Calculated properties

compound & case & theory & remark & mean inverse phonon lifetime at 4 THz from defect-induced force-constant changes alone [ns⁻¹] & mean inverse phonon lifetime at 6 THz from defect-induced force-constant changes alone [ns⁻¹] & mean inverse phonon lifetime at 8 THz from defect-induced force-constant changes alone [ns⁻¹] & mean inverse phonon lifetime at 12 THz from defect-induced force-constant changes alone [ns⁻¹] & mean inverse phonon lifetime at 16 THz from defect-induced force-constant changes alone [ns⁻¹] & mean inverse phonon lifetime at 24 THz from defect-induced force-constant changes alone [ns⁻¹] \\
\hline
cubic diamond (carbon) & point defect Zn_C, defect conc. 1E20/cm³, zero charge, 2 unpaired e⁻ & HSE06 (partly with r²SCAN force constants) + T-matrix and Boltzmann transport & the same calculation in r2SCAN missed its lab check; leaves out scattering by the defect's spin or reorientation; rough, as its spin state depends on the k-points & 19 & 360 & 630 & 180 & 230 & 130 \\